Simulation summary

Calculations on Mg₄PdZn₃ [P4/mmm, No. 123] with r²SCAN yield a closest Mg–Pd contact distance of 2.73 Å and a closest Mg–Zn contact distance of 2.81 Å.

Calculations on Y3Co7B2 [P63/mmc] with r²SCAN yield a closest Co–B contact distance of 2.07 Å, a closest Co–Co contact distance of 2.53 Å, a closest Y–B contact distance of 2.93 Å and a closest Y–Co contact distance of 2.93 Å.